Ce2Pd9Sb3 in Cmcm by r²SCAN => crystallographic density D<sub>x</sub> 10.13 g/cc, energy above the convex hull of competing phases -17 meV/atom, atomization energy per atom 4.49 eV atom⁻¹, DOS at the Fermi level 0.51 per eV per atom
TaRh<sub>31</sub> in Pm-3m by r²SCAN => magnetic moment 0.00 μB per atom
Zr<sub>3</sub>O<sub>2</sub>(10-10) in R-3c by r²SCAN => vacuum work function 3.32 eV
CaCd<sub>2</sub>P<sub>2</sub> in P-3m1 by r²SCAN => magnetic moment 0.00 μB per atom
AgPtPS<sub>2</sub> in Cmc2<sub>1</sub> by r²SCAN => compression modulus 110 GPa
MnFe<sub>3</sub>Al<sub>4</sub> in I4/mmm by r²SCAN => modulus of elasticity in shear 57 GPa, Young modulus 147 GPa
Sc<sub>3</sub>Zn<sub>3</sub>N(100) in Fd-3m by r²SCAN => specific surface energy 1.80 J/m^2
CuCdGaS<sub>3</sub> in Cm by r2SCAN+rVV10 => crystallographic density D<sub>x</sub> 4.64 g/cc, energy above the convex hull of competing phases 27 meV/atom, atomization energy per atom 3.65 eV atom⁻¹
Al3 Pd2 U1(20-21) surface in P6/mmm by r²SCAN => vacuum work function 3.88 eV
Ta<sub>3</sub>Pd in Pm-3n by r²SCAN => modulus of elasticity in shear 96 GPa, Young modulus 251 GPa
SrPd<sub>3</sub>Al<sub>2</sub> in P6/mmm by r²SCAN => compression modulus 108 GPa
YMoC<sub>2</sub> in Pnma by GGA-PBEsol => γ (most stable face and termination) 1.24 J/m^2, electron work function for the energetically most favorable surface orientation and termination 3.10 eV
baddeleyite-type hafnium(IV) oxide by r²SCAN => weighted surface energy γ̄ (Wulff shape) 1.40 J/m^2, dominant facet family's share of the equilibrium crystal shape (ECS) area 48 %, equilibrium crystal shape (ECS) flatness 1.12, particle elongation (Gibbs–Wulff construction) 1.05, equilibrium crystal shape (ECS) sphericity Ψ 0.893, formation energy of a 5-nanometer particle -3.666 eV atom⁻¹
L11 PtCu in R-3m by derived from r2SCAN, and from the RPA on the lowest face (on RPBE's orbitals, with r2SCAN's relaxation) => Rice–Thomson ratio μb/γ (b = atomic spacing, γ = RPA surface energy) 9.8
ordered Hf<sub>0.25</sub>Zr<sub>0.75</sub>N in Pm-3m by r²SCAN => crystallographic density D<sub>x</sub> 8.85 g/cc, energy above the convex hull of competing phases 40 meV/atom, atomization energy per atom 7.25 eV atom⁻¹, DOS at the Fermi level 0.32 per eV per atom
RbNaS(001) in P4/nmm by r²SCAN => specific surface energy 0.20 J/m^2
Ag<sub>3</sub>BiTe<sub>4</sub> in P2/m by r2SCAN+rVV10 => calculated bandgap 0.00 eV
Pb<sub>4</sub>MnSn<sub>11</sub>Te<sub>16</sub> in Cm, anion: Te by r2SCAN+rVV10 => energy change on hydrolysis to give H<sub>2</sub>Te 0.27 eV per H₂O
NaLaMgTeO<sub>6</sub> in P2<sub>1</sub>/m by HSE06+D3 => calculated bandgap 5.13 eV
Ag<sub>2</sub>SiTe<sub>3</sub> in Imm2 by r2SCAN+rVV10 => modulus of elasticity in shear 13 GPa, Young modulus 36 GPa
Ag<sub>2</sub>CdGeTe<sub>3</sub>Se in Cm by r2SCAN+rVV10 => modulus of elasticity in shear 13 GPa, Young modulus 36 GPa
InMo<sub>3</sub>Te<sub>3</sub> in P6<sub>3</sub>/m by r2SCAN+rVV10 => modulus of elasticity in shear 25 GPa, Young modulus 63 GPa
CaSc<sub>2</sub>Ti<sub>2</sub>Rh<sub>5</sub> in P4/mmm by r²SCAN => net transport spin polarization along the majority-spin direction 0.00 %, lowest intraband plasma frequency over all polarization directions 3.16 eV, ħω_p (largest principal component) 4.43 eV, resistivity–mean free path product 17.6 10⁻¹⁶ Ω m², (ρλ)_min (best transport axis) 12.1 10⁻¹⁶ Ω m², resistivity times electron mean free path along the axis where the product is largest 22.8 10⁻¹⁶ Ω m²
Cu<sub>7</sub>Be in Fm-3m by r²SCAN => crystallographic density D<sub>x</sub> 8.50 g/cc, energy above the convex hull of competing phases 35 meV/atom, atomization energy per atom 3.88 eV atom⁻¹, DOS at the Fermi level 0.32 per eV per atom
PbGeS2 in P21/c by r2SCAN+rVV10 => ΔE<sub>f</sub> -0.46 eV atom⁻¹
HfRhCu<sub>2</sub> in P4/mmm by r²SCAN => calculated bandgap 0.00 eV
AgCu<sub>2</sub>AsTe<sub>4</sub> in I-4 by r2SCAN+rVV10 => magnetic moment 0.00 μB per atom
LaCuSe<sub>2</sub> in P2<sub>1</sub>/c by r²SCAN => ε<sub>∞</sub> (polaron model input) 9.28, static dielectric constant ε<sub>0</sub> in the Fröhlich polaron model 19.1, ⟨ħω_LO⟩ 22 meV
LaIr<sub>3</sub>(10-11) in R-3m by r²SCAN => vacuum work function 2.99 eV
Cr<sub>7</sub>Se<sub>8</sub>(42-3) in C2/m by r²SCAN => vacuum work function 4.50 eV
Pu<sub>2</sub>Pd<sub>2</sub>In in P4/mbm by r²SCAN => ΔE<sub>f</sub> -0.69 eV atom⁻¹
La<sub>5</sub>IrPb<sub>2</sub> in Pbam by r2SCAN+rVV10 => compression modulus 48 GPa